Relaxed structures from a DFT study of the aqueous cleavage of the Ga-N bond of GaCl2(H2O)-NHGa(OH)2(H2O) (a cluster model of GaN) by HCl; 3 further explicit waters, its parts already together

They can include metastable forms and fragments. Learned potentials proposed many of the starting structures.

The reactants' complex (3 Cl, 2 Ga, 14 H, 1 N and 7 O atoms, singlet), relaxed in B3LYP-D4 in a continuum of water:
27
pbc="F F F"
O -0.076 2.155 1.209
Ga -1.403 0.93 0.852
O -3.094 1.3 1.445
O -0.754 -0.694 1.676
N -1.589 0.398 -1.035
Ga -0.153 0.722 -2.305
O 1.487 0.03 -1.591
Cl -0.495 -0.37 -4.181
Cl 0.18 2.871 -2.601
Cl 1.716 -2.876 -0.803
O -1.3 -2.581 -0.056
O 1.81 -1.051 1.81
O 2.287 1.317 0.468
H -0.319 3.05 0.928
H -3.095 1.623 2.358
H 0.259 -0.78 1.779
H -1.024 -1.494 1.125
H -2.441 0.836 -1.407
H 1.526 -0.95 -1.365
H 1.869 0.55 -0.792
H 1.893 -1.698 1.074
H -1.692 -3.424 0.22
H -0.379 -2.797 -0.344
H -1.775 -0.616 -1.032
H 2.178 -0.219 1.439
H 2.956 2.011 0.37
H 1.429 1.756 0.759

The products' complex (3 Cl, 2 Ga, 14 H, 1 N and 7 O atoms, singlet), relaxed in B3LYP-D4 in a continuum of water:
27
pbc="F F F"
O -1.057 -2.48 0.507
Ga 0.39 -1.361 0.367
O 1.99 -2.101 0.839
O 0.085 0.191 1.461
N 0.364 -0.646 -1.479
Ga 3.292 1.863 0.438
O 2.205 1.548 1.906
Cl 4.427 0.029 -0.129
Cl 4.731 3.497 0.848
Cl 1.928 2.435 -1.22
O -3.359 -1.866 -0.73
O -2.324 0.407 -1.735
O -1.68 1.825 0.478
H -1.123 -2.905 1.375
H 2.733 -1.515 0.618
H 0.934 0.732 1.662
H -0.616 0.835 1.111
H 0.587 -1.368 -2.172
H 1.049 0.112 -1.59
H 2.698 1.204 2.668
H -0.569 -0.255 -1.713
H -2.545 -2.121 -0.216
H -4.046 -1.718 -0.062
H -2.812 0.756 -2.496
H -2.816 -0.401 -1.428
H -2 1.377 -0.348
H -2.464 1.926 1.039

An intermediate (3 Cl, 2 Ga, 14 H, 1 N and 7 O atoms, singlet), relaxed in B3LYP-D4 in a continuum of water:
27
pbc="F F F"
O -0.613 -2.415 -0.399
Ga 0.424 -0.935 -0.078
O 2.124 -1.116 0.595
O 0.752 0.016 -1.724
N -0.712 0.279 0.968
Ga -0.721 0.082 2.918
O -1.508 0.395 -2.945
Cl 0.639 1.614 3.777
Cl 0.015 -1.95 3.407
Cl -2.774 0.371 3.681
O -2.859 -1.548 -1.632
O 1.926 2.262 -1.145
O 2.884 1.403 1.237
H -0.141 -3.115 -0.876
H 2.165 -1.716 1.354
H 1.197 0.917 -1.559
H -0.099 0.184 -2.256
H -1.674 0.173 0.624
H -3.448 -1.217 -0.937
H -1.503 0.174 -3.889
H 1.275 2.97 -1.014
H -2.076 -1.928 -1.152
H -0.445 1.244 0.739
H -2.081 -0.294 -2.512
H 2.274 2.052 -0.236
H 2.317 1.649 1.988
H 2.66 0.45 1.066
